{"compound": "La2YO3", "space_group": "P-3m1, no. 164", "system": "biaxially strained by -1.2% in the (0001) plane", "method": "DFT-PBEsol", "density of states within about 0.2 eV of the Fermi level [states/eV per atom]": 0.460, "energy relative to the unstrained cell [meV/atom]": 2.617, "mean in-plane stress, positive in tension [GPa]": -2.255}
{"compound": "SrRhZn", "space_group": "Imma, no. 74", "method": "DFT-HSE06", "density of states within about 0.2 eV of the Fermi level [states/eV per atom]": 0.327}
{"compound": "Ir3Ga", "space_group": "Cmmm, no. 65", "method": "r2SCAN+SOC", "density of states within about 0.2 eV of the Fermi level [states/eV per atom]": 0.682, "mean Fermi velocity [10⁵ m/s]": 4.534}
{"compound": "Rh2CuZn3", "space_group": "Cmmm", "method": "DFT-PBEsol", "density of states within about 0.2 eV of the Fermi level [states/eV per atom]": 0.191, "shear modulus (Hill average) [GPa]": 71.10, "Young's modulus (Hill average) [GPa]": 188.1, "Poisson's ratio (Hill average)": 0.323, "longitudinal speed of sound in a polycrystal [km/s]": 5.215, "transverse speed of sound in a polycrystal [km/s]": 2.668}
{"compound": "PtPd5", "space_group": "Cmmm, no. 65", "method": "DFT-PBEsol", "density of states within about 0.2 eV of the Fermi level [states/eV per atom]": 2.009, "shear modulus (Hill average) [GPa]": 57.18, "Young's modulus (Hill average) [GPa]": 157.8, "Poisson's ratio (Hill average)": 0.380, "longitudinal speed of sound in a polycrystal [km/s]": 4.627, "transverse speed of sound in a polycrystal [km/s]": 2.037}
{"compound": "TiTa2Ru", "space_group": "Immm, no. 71", "method": "SOGGA", "density of states within about 0.2 eV of the Fermi level [states/eV per atom]": 0.584, "mean Fermi velocity [10⁵ m/s]": 5.110}
{"compound": "AuAsTe4", "space_group": "C2/m, no. 12", "system": "+0.75% axial strain in the [100] direction", "method": "DFT-HSE06", "density of states within about 0.2 eV of the Fermi level [states/eV per atom]": 0.477}
{"compound": "ZnInGaGeN4", "space_group": "Pm, no. 6", "system": "cell parameters taken from ZnInGaSnN4", "method": "DFT-PBEsol", "density of states within about 0.2 eV of the Fermi level [states/eV per atom]": 0.025}